DFT results

When triclinic Hf5Ir2Cu3AlSn4 (P1, triclinic) (temperature: 300, doping: 20) is calculated with r²SCAN, the computed band gap with spin-orbit coupling, negative for an overlap is 0.28 eV.
We ran r2SCAN's bands with HSE06's correction to the gap (with spin-orbit coupling) on hexagonal Rb13Ag2P5 (P63/mmc, hexagonal) (temperature: 300, doping: 20) and found that its computed band gap with spin-orbit coupling, negative for an overlap is 0.75 eV.
When rhombohedral Cs2InRhTe2Se2 (R-3m, rhombohedral) (temperature: 300, doping: 20) is calculated with r2SCAN's bands with HSE06's correction to the gap (with spin-orbit coupling), the computed band gap with spin-orbit coupling, negative for an overlap is 0.75 eV.